Calculated properties

* ThPtPb (P-62m): r2SCAN D(E) averaged from about 0.4 eV below to about 0.4 eV above EF 0.592 states/eV per atom
* BiSb3Se2Te4 (Pm, no. 6), 2D form, 1 monolayer: PBE+D3 (remark: doubtful) ionisation energy 4.08 eV
* Mg3H2Cl4, (100) film, about 7 Å thick (on the ordered crystal's own axes): PBEsol ionisation energy 7.36 eV
* (110)-oriented rock-salt lead selenide surface (Fm-3m, no. 225), 8.8 Å thin film: PBE ionisation energy 4.70 eV
* 3R-tungsten disulfide, 2D form, 3-layer: r2SCAN+D3(BJ) hole eff. mass (directional harmonic avg.) 0.748 m_e
* Bi3SbTe6 (Pm), sheet, 1 layer: HSE06@PBE calculated VBM–CBM gap 1.36 eV
* La4Zr3O12 (R-3, no. 148): PBEsol formation enthalpy -3.57 eV atom⁻¹
* Ga3AlAs4 (Amm2), Ge substituting for Al, 25% Ge: r2SCAN calculated largest energy gap near the Fermi level 0.910 eV, calculated gap between the highest occupied and lowest unoccupied levels 0.000 eV [measured: Ga0.75Al0.25As (alloy, F-43m): band gap = 1.81 eV (film, 300 K, direct, reflectivity)]
* Ge2SnSiO8 (P1, no. 1): revPBE+D3(BJ) calculated VBM–CBM gap 3.49 eV
* Al3Sn (I4/mmm), (100) surface, 4.3 Å film: PBE vacuum work function 4.13 eV
* (10-10)-oriented Fe2P-type barium chloride surface, 20.8 Å thin film: HSE06@PBE calculated min. direct gap 5.932 eV
* (10-10)-oriented Cu2InAlO4 surface (P-3m1, no. 164), 8.0 Å thin film: PBEsol E_surf 0.64 J/m²
* Sn2GeSTe2 (P3m1, no. 156), substitutional antimony impurity at the germanium site, 1 out of 4: PBE calculated largest energy gap near the Fermi level 0.368 eV, calculated gap between the highest occupied and lowest unoccupied levels 0.000 eV
* Mg3SSe2 (P-3m1, no. 164), substitutional aluminum impurity at the magnesium site (next to 6 Se), 16.7% Al-doped: LDA (remark: doubtful) total spin magnetic moment of the cell 0.001 μB, highest spin moment of any atom 0.000 μB
* rock-salt indium nitride, substitutional boron impurity at the nitrogen site, 1 out of 16: r2SCAN unit-cell parameter a 4.688 angstrom, average distance from the impurity site to the 6 nearest atoms 2.371 angstrom, atomic volume change ΔΩ/Ω0 1.690 %
* MoW3S4Te4, 2D form: PBE (remark: doubtful) CBM depth below vacuum 4.59 eV
* ordered Zr0.75Ti0.25O2 (I-42m, no. 121): r2SCAN volume 11.1 Å3/atom
* monoclinic CoGe (C2/m), (100) surface, 5.8 Å film: PBE E_surf 1.71 J/m²
* BaCuGaP2 (I-4m2, no. 119), neutral copper vacancy, 25-atom simulation cell, with respect to the elemental phases: PET-MAD-S 1.6 (machine-learned potential) defect formation energy 0.30 eV
* (11-20)-oriented titanium monosulfide surface (P-6m2, no. 187), 9.8 Å thin film: BLYP D(E) averaged from about 0.2 eV below to about 0.2 eV above EF 0.816 states/eV per atom
* (010)-oriented In2GaAsSb2 surface (Imm2, no. 44), 6.7 Å thin film: PBE+D3 vacuum work function 4.52 eV
* Au2As2P (C2/m): PBEsol volume 20.9 Å3/atom
* Hg2ZnTe2S (Cm): PBEsol calculated VBM–CBM gap 0.00 eV
* (11-20)-oriented ordered CdS0.5Se0.5 surface (R-3m, no. 166), 6.0 Å thin film: PBE mean nearest-neighbour (NN) spacing 2.727 angstrom, film thickness measured between the outermost atomic centers 4.027 angstrom, smallest interatomic separation 2.681 angstrom